Q: What does DFT (r2SCAN) give for Fe3Rh in P4/mmm?
A: The PDOS(E_F) of iron 3d orbitals per eV per atom of Fe is 0.29 and the PDOS(E_F) of rhodium 4d orbitals per eV per atom of Rh is 0.16.

Task: estimate the DFT (r2SCAN) result for Ir-193 Moessbauer spectrometry of AgCoIrO₆ in P3̄1c.
Answer: isomer shift (IS) at the Ir site relative to Ir metal 1.13 mm/s

Task: estimate the hybrid DFT (HSE06) result for Li₄MnFe₃O₈ in C2/m.
Answer: theoretical E_gap 2.22 eV

Q: What does DFT (r2SCAN) give for Ag2CuSbS4 in I-42m?
A: The S NQCC (absolute value) is 29.2 MHz and the highest nuclear quadrupole resonance frequency of sulfur is 14.8 MHz.

Q: What does r²SCAN+rVV10 give for Cs3RbK2Cl6 in C2/m?
A: The d_NN(K–Cl) is 3.17 Å, the d_NN(Rb–Cl) is 3.25 Å and the d_NN(Cs–Cl) is 3.39 Å.

Task: estimate the DFT (r2SCAN) result for Mg₂GaNbN₄ in Pmn2₁.
Answer: energy offset between the first and second valence bands 0.00 eV

Task: estimate the DFT (r2SCAN) result for CdBeSe₂ in P4̄m2.
Answer: d_NN(Be–Se) 2.29 Å and d_NN(Cd–Se) 2.62 Å

Q: What does DFT (r2SCAN) give for Zr₃CuAl₃Ge₂ in P6̄2m?
A: The bulk modulus B_0 is 129 GPa.

Task: estimate the DFT (r2SCAN) result for La4Fe3In16 in P4/mmm.
Answer: d_NN(Fe–In) 2.64 Å, In–In nearest-neighbor distance 2.93 Å and d_NN(La–In) 3.36 Å

Q: What does r²SCAN+rVV10 give for Cs₂KAlSb₂ in Ibam?
A: The d_NN(Al–Sb) is 2.76 Å, the d_NN(K–Sb) is 3.44 Å and the d_NN(Cs–Sb) is 3.74 Å.

Task: estimate the DFT (r2SCAN) result for Ni₈N in Fm3̄m.
Answer: σ_abs/V for a small spherical nanoparticle in water at λ = 400–700 nm 17 μm²/μm³ and σ_abs/V for a small spherical nanoparticle in water at λ = 700–1350 nm 4.4 μm²/μm³

Q: What does r²SCAN+U give for CsLiPuBr₅ in C2/c?
A: The μ_0M_s is 0.19 T.